Calculated properties

compound	symmetry	method	result
YScO2Se	P21/m	DFT (r2SCAN)	Y root mean square displacement (1D RMSD) at 0 K 0.036 Å; Sc root mean square displacement (1D RMSD) at 0 K 0.043 Å; O root mean square displacement (1D RMSD) at 0 K 0.054 Å; Se root mean square displacement (1D RMSD) at 0 K 0.044 Å
cubic dititanium carbide	-	DFT (r2SCAN)	Ti root mean square displacement (1D RMSD) at 0 K 0.039 Å; C root mean square displacement (1D RMSD) at 0 K 0.052 Å
SrGa2Si2O8	C2/c	DFT (r2SCAN)	Sr root mean square displacement (1D RMSD) at 0 K 0.047 Å; Ga root mean square displacement (1D RMSD) at 0 K 0.039 Å; Si root mean square displacement (1D RMSD) at 0 K 0.043 Å; O root mean square displacement (1D RMSD) at 0 K 0.062 Å
Cs2Sn(IO3)6	R-3	DFT (r2SCAN)	Cs root mean square displacement (1D RMSD) at 0 K 0.045 Å; Sn root mean square displacement (1D RMSD) at 0 K 0.035 Å; I root mean square displacement (1D RMSD) at 0 K 0.038 Å; O root mean square displacement (1D RMSD) at 0 K 0.069 Å
Ag₂MgSnS₄	I4̄	DFT (r2SCAN)	Ag root mean square displacement (1D RMSD) at 0 K 0.057 Å; Mg root mean square displacement (1D RMSD) at 0 K 0.062 Å; Sn root mean square displacement (1D RMSD) at 0 K 0.040 Å; S root mean square displacement (1D RMSD) at 0 K 0.056 Å
tantalum nitride	P6̄2m	DFT (r2SCAN)	Ta root mean square displacement (1D RMSD) at 0 K 0.024 Å; N root mean square displacement (1D RMSD) at 0 K 0.046 Å
CuBSe₂	Pna2₁	DFT (r2SCAN)	Cu root mean square displacement (1D RMSD) at 0 K 0.048 Å; B root mean square displacement (1D RMSD) at 0 K 0.059 Å; Se root mean square displacement (1D RMSD) at 0 K 0.037 Å
BiCuOS	P4/nmm	DFT (r2SCAN)	Bi root mean square displacement (1D RMSD) at 0 K 0.034 Å; Cu root mean square displacement (1D RMSD) at 0 K 0.058 Å; O root mean square displacement (1D RMSD) at 0 K 0.057 Å; S root mean square displacement (1D RMSD) at 0 K 0.054 Å